Computed values

compound	space group	case	functional	remark	result
HfTi3Si8	C2	As substituting for Si (next to 2 Si and 4 Ti), 1 in 24	r²SCAN	-	electronic DOS in a window of about ±0.4 eV centered on the Fermi energy 0.303 states/eV per atom
YLuAsBi	R3m	S_{Bi} defect, S doping level: 25%	PBE	-	electronic DOS in a window of about ±0.4 eV centered on the Fermi energy 0.225 states/eV per atom
Ge7C	Cm	Al_{Ge} defect (site 6 of 7), Al doping level: 14.3%	vdW-DF	doubtful	electronic DOS in a window of about ±0.4 eV centered on the Fermi energy 0.200 states/eV per atom
Mg4Ag5Cd	P4/mmm	-	r²SCAN	-	electronic DOS in a window of about ±0.4 eV centered on the Fermi energy 0.263 states/eV per atom
Hf3SnSe8	P-3m1	neutral Va_{Hf} defect, supercell size: 36 atoms	PBE+D3(BJ)	-	electronic DOS in a window of about ±0.4 eV centered on the Fermi energy 0.428 states/eV per atom
CaSb2 (calcium diantimonide)	P2_1/m	Ga_{Sb} defect (6-fold site), 1/16 substitution	r²SCAN	-	electronic DOS in a window of about ±0.4 eV centered on the Fermi energy 0.201 states/eV per atom
Si3C	P3m1	neutral C_{Si} defect (site 3 of 9), supercell size: 36 atoms	LDA	-	electronic DOS in a window of about ±0.4 eV centered on the Fermi energy 0.199 states/eV per atom
PtNiAl2	I4/mmm	neutral Pt_{Ni} defect, supercell size: 32 atoms	revTPSS	-	electronic DOS in a window of about ±0.4 eV centered on the Fermi energy 0.393 states/eV per atom
SnGe10Si	Pm	neutral Ge_{i} defect, supercell size: 24 atoms	PBEsol+D3(BJ)	-	electronic DOS in a window of about ±0.4 eV centered on the Fermi energy 0.194 states/eV per atom
PbSi3	R3m	-	PBEsol	-	electronic DOS in a window of about ±0.4 eV centered on the Fermi energy 0.145 states/eV per atom
Ta5NbN6	P-62m	-	LDA	-	electronic DOS in a window of about ±0.4 eV centered on the Fermi energy 0.113 states/eV per atom
Li2CdPb	Fm-3m	In substituting for Cd, 1 in 8	PBEsol	doubtful	electronic DOS in a window of about ±0.4 eV centered on the Fermi energy 0.267 states/eV per atom
TaS2 (tantalum disulfide)	-	neutral Va_{S} defect in a sheet, supercell size: 36 atoms	rev-vdW-DF2	-	electronic DOS in a window of about ±0.4 eV centered on the Fermi energy 0.319 states/eV per atom
FeCo6Pt7	P4/mmm	Pb_{Pt} defect (site 3 of 4), Pb doping level: 14.3%	r²SCAN	-	electronic DOS in a window of about ±0.4 eV centered on the Fermi energy 0.805 states/eV per atom; spin polarization near the Fermi level -64.32 %; net spin magnetisation per cell 17.87 μB; largest local spin magnetic moment μ_spin 3.320 μB
LaPd2Sb2	P4/nmm	neutral O_{i} defect, supercell size: 30 atoms	PBEsol	-	electronic DOS in a window of about ±0.4 eV centered on the Fermi energy 0.420 states/eV per atom
La9Pd4Pt2	P1	-	PBEsol	-	electronic DOS in a window of about ±0.4 eV centered on the Fermi energy 1.010 states/eV per atom; La3Pt2–La3Pd2 mixing energy (R-3 endmembers as reference) -2.004 meV per atom
CSi5	P-6m2	-	PBEsol	-	electronic DOS in a window of about ±0.4 eV centered on the Fermi energy 0.165 states/eV per atom
Ti2TaWN4	P3m1	O substituting for N (next to 3 Ti and 3 W), 1 in 16	revPBE+U	-	electronic DOS in a window of about ±0.4 eV centered on the Fermi energy 0.383 states/eV per atom
CdSiH6	R-3	-	PBEsol	-	electronic DOS in a window of about ±0.4 eV centered on the Fermi energy 0.107 states/eV per atom
ZrTiSe3Te	Pm	-	rev-vdW-DF2	-	electronic DOS in a window of about ±0.4 eV centered on the Fermi energy 0.378 states/eV per atom
InGeSbTe4	R3m	-	LDA	-	electronic DOS in a window of about ±0.4 eV centered on the Fermi energy 0.324 states/eV per atom
L12 Pd3Pt	-	-	LDA	doubtful	electronic DOS in a window of about ±0.4 eV centered on the Fermi energy 1.506 states/eV per atom
Ba3CaRu2O9	P-3m1	-	AM05	doubtful	electronic DOS in a window of about ±0.4 eV centered on the Fermi energy 0.563 states/eV per atom
CuAl7	P2/m	-	PBEsol	-	electronic DOS in a window of about ±0.4 eV centered on the Fermi energy 0.387 states/eV per atom
Sn2Si4C3Ge3	P3m1	neutral Va_{Sn} defect (4-fold site), supercell size: 36 atoms	PBE	-	electronic DOS in a window of about ±0.4 eV centered on the Fermi energy 0.238 states/eV per atom
Sn2Si3C4Ge	P3m1	N substituting for C (next to 3 Si and 1 Sn), 1 in 16	PBE	-	electronic DOS in a window of about ±0.4 eV centered on the Fermi energy 0.128 states/eV per atom
GeSi2C2Sn	P3m1	-	optB88-vdW	-	electronic DOS in a window of about ±0.4 eV centered on the Fermi energy 0.113 states/eV per atom
WMo3C4	Pmm2	-	PBE	-	electronic DOS in a window of about ±0.4 eV centered on the Fermi energy 0.214 states/eV per atom
MgHf2Zr	Pmm2	neutral Zr_{Hf} defect (site 3 of 4), supercell size: 24 atoms	PBEsol	-	electronic DOS in a window of about ±0.4 eV centered on the Fermi energy 1.035 states/eV per atom
Pd3Ni3GeSi2	P-6	-	WC	-	electronic DOS in a window of about ±0.4 eV centered on the Fermi energy 0.254 states/eV per atom
Au2AgSn	P-6m2	As_{Sn} defect, 1/8 substitution	PBE	-	electronic DOS in a window of about ±0.4 eV centered on the Fermi energy 0.434 states/eV per atom
Hf2TiNbN4	Pmmm	neutral O_{i} defect, supercell size: 32 atoms	PBEsol	-	electronic DOS in a window of about ±0.4 eV centered on the Fermi energy 0.357 states/eV per atom